Crystal  Space group  Case  Method  Result
iridium  Fm-3m  Mn impurity on the (111) surface, Mn substituting for an edge Ir atom of the close-packed B-type step (triangular microfacet) on unreconstructed vicinal (332), terrace width 12.5 Å, one Mn per 8.1 Å of step  r2SCAN+rVV10 on rescaled PBEsol geometries  Mn site moment, m(Mn) 4.0 μB
ruthenium  P63/mmc  Mn impurity on the (0001) surface, unreconstructed vicinal (01-19) surface, close-packed A-type step (square microfacet), alternating A and B steps, average terrace width 10.5 Å, one Mn per 8.1 Å of step length, Mn adatom at an hcp hollow site on the terrace  PBEsol  Mn site moment, m(Mn) 3.7 μB
rhenium  P63/mmc  vacancy-mediated migration of Mn, on the Re sublattice, in a pair with one Re vacancy  RPBE on r2SCAN geometries  μ(Mn) in the lowest-energy state 2.14 μB
Ta  P42/mnm  Mn on Ta's site, the lowest of the inequivalent sites  PBEsol on r2SCAN geometries  Mn site moment, m(Mn) 0.97 μB
osmium  P63/mmc  substitutional Mn impurity (Mn(Os))  optB86b-vdW on r2SCAN geometries  Mn site moment, m(Mn) 0 μB
molybdenum monocarbide  P-6m2  vacancy-mediated migration of Mn, on the Mo sublattice, in a pair with one Mo vacancy  RPBE on r2SCAN geometries  Mn magnetic moment at the saddle point 1.30 μB